| Crystal | Space group | Functional | Average distance from Tl to its 3 nearest neighbors [Å] | Average distance from K to its 3 nearest neighbors [Å] |
|---|---|---|---|---|
| Cs2Mg2KTlTe4 | No. 8 | r2SCAN | 3.200 | 3.381 |